Calculated properties

We ran GGA-PBEsol on Sr2BiTaO6 (space group Amm2) (remark: doubtful) and found that its hole mass (harmonic mean over directions) is 2.142 m_e.